Compound  Space group  Theory  Result
Rb₂PtTeSe  Imm2, no. 44  r2SCAN+rVV10  calculated direct band gap with SOC 1.57 eV
FePd₅Cu₄  P4/mmm, no. 123  r²SCAN  volume dependence of the magnetic moment, ∂ln m/∂ln V 0.15; bulk modulus 174 GPa